Computed values

Formula  Symmetry  System  Theory  Result  experimental value
cubic ordered Sr$_{0.25}$Ca$_{0.75}$Cl$_2$  Pm$\bar{3}$m, no. 221  -  DFT-r2SCAN  mass per unit volume 2.622 g/cm³; mean distance to the closest neighbouring atom 2.924 angstrom; unit cell dimension a 6.777 angstrom; average distance d$_{avg}$ from Sr to the 8 nearest atoms 2.983 angstrom; average distance d$_{avg}$ from Ca to the 8 nearest atoms 2.919 angstrom  -
A15 PtCr$_3$  -  -  DFT-r2SCAN  mass per unit volume 11.75 g/cm³; mean distance to the closest neighbouring atom 2.383 angstrom; unit cell dimension a 4.630 angstrom; ⟨d$_{NN}$⟩ (Cr site, 14-fold coordination) 2.690 angstrom  a = 4.706 Å (A15)
hexagonal TaLuN$_2$  P6$_3$/mmc, no. 194  -  DFT-r2SCAN  mass per unit volume 13.80 g/cm³; mean distance to the closest neighbouring atom 2.249 angstrom; unit cell dimension a 3.131 angstrom; c lattice constant 10.88 angstrom; ⟨d$_{NN}$⟩ (Ta site, 6-fold coordination) 2.236 angstrom  -
orthorhombic NbHf$_3$C$_4$  Pmmm, no. 47  -  DFT-r2SCAN  mass per unit volume 11.61 g/cm³; mean distance to the closest neighbouring atom 2.285 angstrom; unit cell dimension a 3.246 angstrom; lattice parameter b 4.588 angstrom; c lattice constant 6.498 angstrom; ⟨d$_{NN}$⟩ (Nb site, 6-fold coordination) 2.279 angstrom  -
tetragonal In$_2$La$_3$  I4/mmm, no. 139  -  DFT-PBEsol  mass per unit volume 7.232 g/cm³; mean distance to the closest neighbouring atom 3.328 angstrom; unit cell dimension a 4.092 angstrom; c lattice constant 17.73 angstrom; ⟨d$_{NN}$⟩ (In site, 8-fold coordination) 3.359 angstrom  -
trigonal BeTe  P$\bar{3}$m1, no. 164  -  r2SCAN+D3(BJ)  mass per unit volume 4.839 g/cm³; mean distance to the closest neighbouring atom 2.450 angstrom; unit cell dimension a 3.943 angstrom; c lattice constant 6.965 angstrom; ⟨d$_{NN}$⟩ (Te site, 4-fold coordination) 2.466 angstrom  BeTe (F-43m): density 5.09 g/cm³
cubic Ni$_4$CdSc  F$\bar{4}$3m, no. 216  -1% uniaxial strain along [001]  DFT-r2SCAN  mass per unit volume 8.269 g/cm³; mean distance to the closest neighbouring atom 2.528 angstrom; minimum distance from Ni to its nearest neighbors 2.391 angstrom; distance from Ni to its farthest first-shell neighbor 2.426 angstrom; mean transverse strain ε$_{trans}$ 0.331 %  -
tetragonal Au$_3$Pd$_3$Nb$_2$Mg$_4$  I4/mmm, no. 139  -  DFT-r2SCAN  mass per unit volume 9.991 g/cm³; mean distance to the closest neighbouring atom 2.810 angstrom; unit cell dimension a 4.140 angstrom; c lattice constant 23.14 angstrom; average distance d$_{avg}$ from Pd to the 12 nearest atoms 2.862 angstrom; average distance d$_{avg}$ from Au to the 12 nearest atoms 2.862 angstrom  -